DFT results

We ran r²SCAN shifted to the HSE06 gap on NaNb6O15F in Amm2 and found that its refractive index for 589 nm light polarised parallel to the a-axis is 2.49, its refractive index along the b axis at 589 nm is 2.28 and its refractive index for 589 nm light polarised parallel to the c-axis is 2.29.
When BiSF in P63mc is calculated with r²SCAN shifted to the HSE06 gap, the refractive index at 589 nm (E ⊥ c) is 2.75 and the refractive index for 589 nm light polarised parallel to the c-axis is 2.94.
We ran r²SCAN shifted to the HSE06 gap on Cs2Np2(PO4)F7 in P21/c and found that its principal refractive index at 589 nm (axis inclined 32° to c) is 1.65, its refractive index along the b axis at 589 nm is 1.66 and its refractive index at 589 nm in a direction 54° from the a axis is 1.67.
When Na3OsO4 in P2/c is calculated with r²SCAN shifted to the HSE06 gap, the refractive index at 589 nm nearly normal to the bc plane is 2.04, the refractive index along the b axis at 589 nm is 2.23 and the principal refractive index at 589 nm (axis inclined 5° to c) is 2.37.
We ran r²SCAN+rVV10 shifted to the HSE06 gap on Pb3Te2S in Immm and found that its refractive index for 589 nm light polarised parallel to the a-axis is 6.48, its refractive index along the b axis at 589 nm is 5.97 and its refractive index for 589 nm light polarised parallel to the c-axis is 6.62.
We ran r²SCAN+rVV10 shifted to the HSE06 gap on Rb2PbPuS4 in P2/m and found that its refractive index along the b axis at 589 nm is 2.33, its principal refractive index at 589 nm (axis inclined 43° to c) is 2.38 and its refractive index at 589 nm in a direction 25° from the a axis is 2.64.
We ran r²SCAN+rVV10 shifted to the HSE06 gap on LiBaAuSe2 in Cmme and found that its refractive index for 589 nm light polarised parallel to the a-axis is 2.91, its refractive index along the b axis at 589 nm is 2.99 and its refractive index for 589 nm light polarised parallel to the c-axis is 2.80.
When CsH2ICl8 in P-1 is calculated with r²SCAN+rVV10 shifted to the HSE06 gap, the refractive index at 589 nm in a direction 26° from the b axis is 2.23, the refractive index at 589 nm in a direction 34° from the a axis is 2.26 and the refractive index at 589 nm approximately along c* is 2.27.
When Ba3MnU2S9 in P-3m1 is calculated with r²SCAN+rVV10 shifted to the HSE06 gap, the refractive index at 589 nm (E ⊥ c) is 3.82 and the refractive index for 589 nm light polarised parallel to the c-axis is 4.41.
When C22H16N6O10Zn in P-1 is calculated with r²SCAN+rVV10 shifted to the HSE06 gap, the refractive index at 589 nm in a direction 28° from the a axis is 1.50, the principal refractive index at 589 nm (axis inclined 19° to c) is 2.01 and the refractive index at 589 nm in a direction 33° from the b axis is 2.11.
We ran r²SCAN+U shifted to the HSE06 gap on MnSeO4 in Pnma and found that its refractive index for 589 nm light polarised parallel to the a-axis is 1.82, its refractive index along the b axis at 589 nm is 1.83 and its refractive index for 589 nm light polarised parallel to the c-axis is 1.82.
When BaV8O21 in P-1 is calculated with r²SCAN shifted to the HSE06 gap, the refractive index at 589 nm in a direction 20° from the b axis is 2.29, the principal refractive index at 589 nm (axis inclined 24° to c) is 2.38 and the refractive index at 589 nm in a direction 21° from the a axis is 2.45.
We ran r²SCAN shifted to the HSE06 gap on LiAcNH in P4/nmm and found that its refractive index at 589 nm (E ⊥ c) is 2.67 and its refractive index for 589 nm light polarised parallel to the c-axis is 2.76.
When Cs3AuSi4 in Pmmn is calculated with r²SCAN shifted to the HSE06 gap, the refractive index for 589 nm light polarised parallel to the a-axis is 2.86, the refractive index along the b axis at 589 nm is 2.94 and the refractive index for 589 nm light polarised parallel to the c-axis is 3.70.
We ran r²SCAN shifted to the HSE06 gap on CsKRuO4 in P21/m and found that its n(589 nm, E ⊥ ab) is 1.88, its refractive index at 589 nm in a direction 7° from the a axis is 1.93 and its refractive index at 589 nm in a direction 7° from the b axis is 1.96.
When K2ScF5 in C2/m is calculated with r²SCAN shifted to the HSE06 gap, the principal refractive index at 589 nm (axis inclined 45° to c) is 1.43, the refractive index along the b axis at 589 nm is 1.44 and the refractive index at 589 nm in a direction 16° from the a axis is 1.45.
When NaCr2RhO8 in C2/m is calculated with r²SCAN shifted to the HSE06 gap, the principal refractive index at 589 nm (axis inclined 11° to c) is 2.50, the refractive index along the b axis at 589 nm is 2.83 and the refractive index at 589 nm in a direction 12° from the a axis is 3.10.
When SrLaAuTe2S in Cmcm is calculated with r²SCAN+rVV10 shifted to the HSE06 gap, the refractive index for 589 nm light polarised parallel to the a-axis is 3.42, the refractive index along the b axis at 589 nm is 3.63 and the refractive index for 589 nm light polarised parallel to the c-axis is 3.29.
When CaMg2Al2N4 in Cm is calculated with r²SCAN shifted to the HSE06 gap, the refractive index along the b axis at 589 nm is 2.16, the principal refractive index at 589 nm (axis inclined 5° to c) is 2.19 and the refractive index at 589 nm nearly normal to the bc plane is 2.23.
We ran r²SCAN shifted to the HSE06 gap on YCuZnP2 in P3m1 and found that its refractive index at 589 nm (E ⊥ c) is 4.95 and its refractive index for 589 nm light polarised parallel to the c-axis is 5.08.
We ran r²SCAN+rVV10 shifted to the HSE06 gap on C5H15NO6P2 in P-1 and found that its refractive index at 589 nm in a direction 32° from the b axis is 1.58, its principal refractive index at 589 nm (axis inclined 31° to c) is 1.59 and its principal refractive index at 589 nm (axis inclined 59° to c) is 1.60.
We ran r²SCAN+U+rVV10 shifted to the HSE06 gap on CaFe2Cl6 in C2/m and found that its principal refractive index at 589 nm (axis inclined 5° to c) is 1.80, its refractive index at 589 nm nearly normal to the bc plane is 1.85 and its refractive index along the b axis at 589 nm is 1.87.
When FeAs2O4 in P42/mbc is calculated with r²SCAN+U shifted to the HSE06 gap, the refractive index at 589 nm (E ⊥ c) is 2.01 and the refractive index for 589 nm light polarised parallel to the c-axis is 2.11.
We ran r²SCAN+U shifted to the HSE06 gap on NaAg2NiCl6 in P1 and found that its principal refractive index at 589 nm (axis inclined 56° to c) is 1.43, its refractive index at 589 nm in a direction 35° from the a axis is 1.91 and its refractive index at 589 nm in a direction 14° from the b axis is 2.03.